Computed values

compound & space group & system & theory & computed band gap [eV] \\
\hline
CsTlBr$_{3}$ & Fm$\bar{3}$m, #225 & - & GGA-PBEsol & 0.0 \\
Mg$_{2}$CdHg$_{2}$Te$_{5}$ & I$\bar{4}$m2, #119 & - & TPSS & 0.8 \\
Nb6CP5 & P2/m & at 6 GPa & GGA-PBE & 0.0 \\
GeSi$_{6}$C & P1, #1 & on the lattice of SnSi6C & GGA-PBEsol & 0.0 \\